RPBE on r2SCAN geometries predicts that substitutional gallium on an titanium site in a-TiSi (avg. over sites) (remark: not checked against measurements; a learned potential made the glass; some hops end in hardly any well; some hops differ from the host atom's; only 2 sites gave a value; sites were chosen for an easy hop of the host's atom) has a ΔE_a vs Ti self-diffusion, vacancy hop (barrier difference − binding) of -0.46 eV.